Computed values

DFT-r2SCAN gives a neutral Fe-on-Nb antisite in NbFeIr2 (P4/mmm) (32-atom cell, from the pure elements) an E_f of 1.6 eV.
DFT-PBEsol predicts that the AlHf2N (11-20) surface (#166) (6.3 Å film) has a work function φ of 3.3 eV.
DFT (LDA) gives a neutral vacant sulfur site (site 2 of 6) in W3NbS6Te2 (#8) (24-atom cell, from the pure elements) (remark: doubtful: it includes the strain energy of another functional's geometry) an E_f of 3.9 eV.
DFT-r2SCAN gives a neutral S vacancy (site 2 of 2) in Cd3S2Te (P63mc) (48-atom cell) a computed largest Eg near the Fermi energy of 0.563 eV and a computed energy gap between occupied and unoccupied states of 0.563 eV.
HISS+SOC gives the Na4RbI5 (100) surface (#12) (13.4 Å film) an E_vac − E_VBM of 6.6 eV.
DFT-PBEsol predicts that the Al3Fe2Ru (110) surface (#123) (4.1 Å film) has a γ_surf of 2.2 J m⁻².
SG4 gives CaSc2Zn9 (C2/m) an average DOS within approximately ±0.4 eV of the Fermi level of 0.581 states/eV per atom.
DFT-r2SCAN gives the (110) surface of Pd2NiAu (P4/mmm) (3.9 Å film) a mean nearest-neighbour (NN) spacing of 2.552 Å.